First-principles data

amorphous Al2O3 on amorphous InGaZn4O7, added F atom (bonded to 1 Al at 1.84 Å; 2.1 Å into the amorphous Al2O3 from the interface) at an O vacancy with added F (charge +1; 2.1 Å into the amorphous Al2O3 from the interface) in a stack by HSE06 (remark: one small model of the interface) => IAO-derived net atomic charge q(F) in the ground state -0.51 e
amorphous Al2O3 on amorphous InGaZnO4, added F atom (bonded to 2 Al at 1.82 to 1.88 Å with an angle of 166°; 2.9 Å into the amorphous Al2O3 from the interface) at an O vacancy with added 2 F (charge 0; 2.3 Å into the amorphous Al2O3 from the interface) in a stack by HSE06 (remark: one small model of the interface) => IAO-derived net atomic charge q(F) in the ground state -0.50 e